DFT results

transition-state theory on r2SCAN+rVV10 run on (0001) facet of hexagonal La2O3 bearing 10.0 hydroxyl (OH) groups per square nanometer, reaction O-H* + Hf(NMe2)4 → O-Hf(NMe2)3* + HNMe2 (Hf(NMe2)4 = tetrakis(dimethylamido)hafnium), 1.20 nm² periodic slab, gas held at 10 Pa (remark: this method missed its lab check on sticking probabilities; a lower path may exist; includes a rearrangement of the surface; other bonds change too; the slab has a lower form; the surface has many forms, and lower ones may exist) finished: log10 of the net rate per site in s⁻¹, ignoring competing reactions (150 °C) = 4.1, log10 of the net rate per site in s⁻¹, ignoring competing reactions (250 °C) = 4.1, log10 of the net rate per site in s⁻¹, ignoring competing reactions (350 °C) = 4.0, log10 of the net rate per site in s⁻¹, ignoring competing reactions (450 °C) = 3.8
optB88-vdW//r2SCAN+rVV10 run on bare (0001) face of ruthenium, reaction C2F3O2* + H2O → CF3COOH + OH* at a full inhibitor layer of CF3COOH (bound by CF3COOH → C2O2F3* + ½ H2; 6.3 per nm²), surface cell area 1.57 nm² (remark: r2SCAN+rVV10 missed its lab check on layers' densities and losses) finished: activation barrier (from the adsorbed state) = 1.16 eV, transition-state energy (relative to the separated reactants) = 0.07 eV, reaction energy (from the separated reactants to the adsorbed products) = -0.09 eV, reaction energy (from the separated reactants to the separated products) = -0.33 eV, desorption energy of the gaseous product = -0.24 eV
transition-state theory on ωB97M-V//r2SCAN+rVV10 run on amorphous HfO2 with 6.7 OH per nm², reaction O-H* + Hf(MeCp)2Me(OMe) → O-Hf(MeCp)2Me* + MeOH (Hf(MeCp)2Me(OMe) = methoxo(methyl)bis(methylcyclopentadienyl)hafnium) at a full inhibitor layer of ethanol (bound by EtOH + OH* → C2H5O* + H2O; 5.9 per nm²), 1.19 nm² cell, gas at 10 Pa (remark: not checked against measurements; a surface atom is drawn up, over an unknown barrier; an unconfirmed saddle; one patch of a glass that a learned potential made; with estimated vibrations) finished: Arrhenius activation energy of the reaction from the adsorbed state (250 °C) = 2.98 eV, log10 of the rate constant of the reaction from the adsorbed state in s⁻¹ (250 °C) = -17.9, log10 of the reverse rate constant in s⁻¹ (250 °C) = 4.3, log10 of the reaction probability per collision (250 °C) = -27.9
rev-vdW-DF2//r2SCAN+rVV10 run on bare (110) face of tungsten, reaction Hf(NMe2)4 → C8H23HfN4* + H* (by C-H scission; Hf(NMe2)4 = tetrakis(dimethylamido)hafnium) at a full inhibitor layer of butanethiol (bound by BuSH → C4H9S* + ½ H2; 6.1 per nm²), surface cell area 1.48 nm² (remark: not checked against measurements; from a constrained structure, not a true saddle) finished: transition-state energy (relative to the separated reactants) = 7.02 eV, activation barrier (from the adsorbed state) = 7.43 eV, shift of the transition-state energy by the inhibitor (inhibited less uninhibited surface, each at its best site) = 10.06 eV
transition-state theory on r2SCAN+rVV10 run on bare (111) face of copper, reaction [C6H6N]* + SiH2(NEt2)2 → NEt2* + [C6H6N]SiH2(NEt2) (SiH2(NEt2)2 = bis(diethylamino)silane) at a full inhibitor layer of aniline (bound by aniline → C6H6N* + ½ H2; 5.4 per nm²), 1.48 nm² periodic slab, gas held at 10 Pa (remark: not checked against measurements; a higher saddle may lie on the way; a surface atom is drawn up, over an unknown barrier; an unconfirmed saddle; the separated products may be too high; the top may be a constrained point on the way into the layer; with estimated vibrations) finished: log10 of the net rate per site in s⁻¹, ignoring competing reactions (150 °C) = -31.7, log10 of the net rate per site in s⁻¹, ignoring competing reactions (250 °C) = -26.1, log10 of the net rate per site in s⁻¹, ignoring competing reactions (350 °C) = -22.3
rev-vdW-DF2//r2SCAN+rVV10 run on amorphous Al2O3 with 7.2 OH per 100 Å² of surface, reaction O-[C6H12BO2]* + MoO2Cl2 → O-MoO2Cl* + [C6H12BO2]Cl at a full inhibitor layer of pinacolborane (bound by HBpin + H* → BC6H12O2* + H2; 2.7 per nm²), surface cell area 1.11 nm² (remark: not checked against measurements; an unconfirmed saddle; one patch of a glass that a learned potential made; the slab has a lower form) finished: transition-state energy (relative to the separated reactants) = 0.43 eV, activation barrier (from the adsorbed state) = 0.93 eV
rev-vdW-DF2//r2SCAN+rVV10 run on (2×1)-reconstructed Si(100) with each dimer capped by one OH and one H (OH groups all on the same side of the row), MoCl5 adsorbed, surface cell area 1.18 nm² (remark: not checked against measurements; a lower, reacted state exists; includes a surface proton's move) finished: molecular adsorption energy (negative if bound) = -1.55 eV
transition-state theory on rev-vdW-DF2//r2SCAN+rVV10 run on bare (100) face of TiN, reaction Ru(EtCp)(NC4H4) → C11H12NRu* + H* (by C-H scission, on the surface's metal atoms; Ru(EtCp)(NC4H4) = (ethylcyclopentadienyl)(pyrrolyl)ruthenium) at a full inhibitor layer of aniline (bound by aniline → C6H6N* + ½ H2; 4.5 per nm²), less one molecule per cell,, 1.78 nm² periodic slab, gas held at 10 Pa (remark: not checked against measurements; with estimated vibrations) finished: Arrhenius activation energy of the reaction from the adsorbed state (250 °C) = 0.99 eV, log10 of the rate constant of the reaction from the adsorbed state in s⁻¹ (250 °C) = 3.6, log10 of the reaction probability per collision (250 °C) = -10.3
ωB97M-V//r2SCAN+rVV10 run on methylated amorphous SiO2 (a model of SiOCH), with 2.8 Si-CH3 and 1.4 OH per nm², reaction O-[C3H9Si]* + AlH3(NMe3) → O-AlH2(NMe3)* + [C3H9Si]H (AlH3(NMe3) = trihydrido(trimethylamine)aluminium) at a full inhibitor layer of (dimethylamino)trimethylsilane (bound by SiMe3(NMe2) + H* → SiC3H9* + C2H7N; 0.7 per nm²), 1.45 nm² cell (remark: not checked against measurements; one patch of a glass that a learned potential made; the slab may have a lower form) finished: reaction energy (from the separated reactants to the adsorbed products) = -0.96 eV, reaction energy (from the separated reactants to the separated products) = -0.62 eV
optB88-vdW//r2SCAN+rVV10 run on bare (110) face of molybdenum, reaction MoF6 → MoF4* + F* + F* at a full inhibitor layer of bis(dimethylamino)dimethylsilane (bound by SiMe2(NMe2)2 → SiC6H17N2* + ½ H2; 2.0 per nm²), surface cell area 1.54 nm² (remark: not checked against measurements; the inhibitors move aside, over an unknown barrier) finished: reaction energy (from the separated reactants to the adsorbed products) = -3.78 eV